Calculated properties

Compound	Space group	Case	Functional	Remark	Result
Si(100)-(2×1), with one F on each dimer atom	-	recoil ejection of Si from the surface, kick along the outward normal to the Si atom, which has 4 Si-Si bonds to the surface and lies 2.71 Å below the highest atom, 1.18 nm² cell at 0 K, one trajectory after a recoil of 13.61 eV	r2SCAN molecular dynamics	-	site-projected magnetic moment of the Si (atomic spheres) at 55.36 fs 0.27 μ_B; site-projected magnetic moment of the Si (atomic spheres) at 67.39 fs 0.32 μ_B; site-projected magnetic moment of the Si (atomic spheres) at 78.66 fs 0.36 μ_B; site-projected magnetic moment of the Si (atomic spheres) at 93.81 fs 0.49 μ_B; site-projected magnetic moment of the Si (atomic spheres) at 110.54 fs 0.53 μ_B
amorphous indium gallium zinc oxide with an atomic ratio of In:Ga:Zn = 1:4:1	-	O atom (bonded to 3 Ga and 1 Zn; 3.20 Å from the defect) at interstitial H (charge -1; as H on metal; nearest metals Ga at 1.6 Å, Ga at 1.6 Å, Ga at 2.5 Å, Ga at 3.1 Å and Ga at 3.3 Å)	DFT (r2SCAN)	such values missed their lab check; a learned potential made the glass; usually not the lowest form at this charge; includes a lasting rearrangement of the glass	¹⁷O quadrupolar coupling constant C_Q 1.17 MHz; η_Q 0.83
the reaction SiH* → H* + Si* on Si-terminated Mo3Si(110) precovered with 5.9 O per nm²	-	1.35 nm² cell	rev-vdW-DF2	this method missed its lab check on clean surfaces' barriers; the layer rearranges into a higher form than its reference, and a lower one may exist	activation energy from the adsorbed reactant 0.47 eV; reverse reaction barrier with respect to separately adsorbed products 0.35 eV; E_TS(covered) − E_TS(clean), both relative to the gas phase 0.35 eV
Mg in place of one Ru atom 2.3 Å below the stepped Ru(10-15) surface	-	-	r2SCAN+rVV10 on rescaled rev-vdW-DF2 geometries	the same calculation in rev-vdW-DF2 missed its lab check on pure metals	formation energy of substitutional Mg on the Ru site (referenced to the elemental solids) 0.30 eV; segregation energy E_seg with respect to the same type of site at a depth of 3.9 Å (negative if this site is favoured) -0.18 eV
tetragonal SrTiO3	I4/mcm	vanadium (V, which isn't a vacancy) on Ti's site, charge 0, spin 1/2, about C1 symmetry, nucleus: O with 1 Ti at 1.89 Å, 1 V at 2.02 Å and 2 Sr at 2.69 to 2.70 Å, 2.02 Å from the atom with the most spin	PBEsol on HSE06 geometries	some of the distortion may be the host's own	Fermi contact hyperfine coupling a_iso of ¹⁷O 0.92 MHz; anisotropic ¹⁷O hyperfine coupling constant b (A∥ = a + 2b) -0.44 MHz; ¹⁷O quadrupolar coupling constant C_Q -0.97 MHz; Voronoi spin population of the atom -0.008 electrons
non-crystalline In-Zn oxide of metal composition In:Zn = 1:2	-	O atom (bonded to 4 Zn; 3.45 Å from the defect) at interstitial H (charge -1; as H on metal; nearest metals Zn at 1.7 Å, Zn at 1.8 Å, In at 2.9 Å, Zn at 3.0 Å and Zn at 3.2 Å)	DFT (r2SCAN)	such values missed their lab check; a learned potential made the glass; usually not the lowest form at this charge	¹⁷O quadrupolar coupling constant C_Q 1.61 MHz; η_Q 0.49
gas-phase dissociation PtCpMe3 → PtCpMe2 + CH3	-	-	ωB97M-V//ωB97X-D3(BJ)	not checked against measurements	bond dissociation energy at 0 K 2.21 eV
amorphous In-Ga-Zn oxide (In:Ga:Zn = 3:2:1)	-	nearest metal to an H on metal at an O vacancy holding two H (charge 0)	LAK on r2SCAN geometries	such values missed their lab check, which had only other elements; a learned potential made the glass	mean magnitude of the ¹¹⁵In quadrupolar coupling constant C_Q over 6 sites where that atom is In 293 MHz; lower end of the range of ¹¹⁵In C_Q magnitudes at 6 indium sites 103 MHz; max abs(C_Q) for ¹¹⁵In over 6 sites where that atom is In 438 MHz; 1σ variation over 6 In sites in the unsigned ¹¹⁵In NMR quadrupolar coupling C_Q 132 MHz